compound  case  method  remark  result
gaseous MoO2EtCl  name: chloro(ethyl)dioxomolybdenum  r²SCAN-D4//ωB97X-D3(BJ)  not checked against measurements  vertical ionization potential 10.28 eV; adiabatic ionization potential 9.65 eV; vertical electron affinity 1.24 eV; adiabatic electron affinity 1.96 eV; anion vertical detachment energy 2.33 eV
gaseous HfCl3(NSi2H6)  name: trichloro(disilylamido)hafnium  PBE0-D3(BJ)//ωB97X-D3(BJ)  not checked against measurements  vertical ionization potential 9.97 eV; adiabatic ionization potential 9.36 eV; vertical electron affinity 0.29 eV; adiabatic electron affinity 0.95 eV; anion vertical detachment energy 2.26 eV
gaseous SiH(OH)3  name: trihydroxysilane  CCSD(T)//ωB97X-D3(BJ)  not checked against measurements  vertical ionization potential 12.11 eV; adiabatic ionization potential 10.71 eV
gaseous CoCl2(C2H4)  name: dichloro(ethylene)cobalt  CCSD(T)//ωB97X-D3(BJ)  not checked against measurements  vertical ionization potential 9.63 eV; vertical electron affinity 2.03 eV
gaseous In(dmp)  name: (3-dimethylaminopropyl)indium  PBE0-D3(BJ)//ωB97X-D3(BJ)  not checked against measurements  vertical ionization potential 6.37 eV; adiabatic ionization potential 6.19 eV
gaseous TiClI  name: chloroiodotitanium  r²SCAN-D4//ωB97X-D3(BJ)  -  vertical ionization potential 8.05 eV
gaseous RhF(CO)3  name: tricarbonylfluororhodium  CCSD(T)//ωB97X-D3(BJ)  not checked against measurements  vertical ionization potential 9.33 eV; adiabatic ionization potential 9.16 eV; vertical electron affinity 0.82 eV; adiabatic electron affinity 1.25 eV; anion vertical detachment energy 1.98 eV
gaseous SnMe(NH2)2  name: diamido(methyl)tin  ωB97M-V//ωB97X-D3(BJ)  not checked against measurements  vertical ionization potential 7.23 eV; adiabatic ionization potential 6.28 eV; vertical electron affinity 1.11 eV; adiabatic electron affinity 1.81 eV; anion vertical detachment energy 2.50 eV
gaseous HNMe2  name: dimethylamine  PBE0-D3(BJ)//ωB97X-D3(BJ)  -  vertical ionization potential 8.78 eV; adiabatic ionization potential 8.04 eV
gaseous Ga(OMe)  name: methoxogallium  PBE0-D3(BJ)//ωB97X-D3(BJ)  not checked against measurements  vertical ionization potential 9.19 eV; adiabatic ionization potential 8.85 eV
gaseous YO  name: yttrium monoxide  PBE0-D3(BJ)//ωB97X-D3(BJ)  not checked against measurements  vertical ionization potential 6.18 eV; adiabatic ionization potential 6.12 eV; vertical electron affinity 1.17 eV; adiabatic electron affinity 1.18 eV; anion vertical detachment energy 1.23 eV
gaseous GeF4(NH3)  name: amminetetrafluorogermanium  ωB97M-V//ωB97X-D3(BJ)  not checked against measurements  vertical ionization potential 13.23 eV; adiabatic ionization energy (cation is a weakly bound complex of fragments) 10.44 eV; EA_ad (anion is a loosely bound fragment complex) 1.06 eV; VDE (anion optimizes to a loose complex of fragments) 4.00 eV
gaseous SbCl4  name: antimony tetrachloride  PBE0-D3(BJ)//ωB97X-D3(BJ)  not checked against measurements  vertical ionization potential 9.43 eV; adiabatic ionization potential 8.28 eV; vertical electron affinity 3.49 eV; adiabatic electron affinity 4.34 eV; anion vertical detachment energy 4.87 eV
gaseous GeH2(iBu)  name: dihydrido(isobutyl)germanium  ωB97M-V//ωB97X-D3(BJ)  not checked against measurements  vertical ionization potential 7.80 eV; adiabatic ionization potential 6.83 eV; vertical electron affinity 0.81 eV; adiabatic electron affinity 1.52 eV; anion vertical detachment energy 2.03 eV
gaseous AlF3(thf)  name: trifluoro(tetrahydrofuran)aluminium  r²SCAN-D4//ωB97X-D3(BJ)  not checked against measurements  vertical ionization potential 11.07 eV; adiabatic ionization energy (cation is a weakly bound complex of fragments) 10.31 eV; adiabatic electron affinity (rearranged anion) 1.37 eV; E(neutral) − E(anion) at the rearranged anion geometry 4.08 eV
gaseous IrO2Cl  name: chlorodioxoiridium  B2GP-PLYP-D3(BJ)//ωB97X-D3(BJ)  not checked against measurements; the double hybrid and the other functionals disagree; spin-contaminated  vertical ionization potential 11.35 eV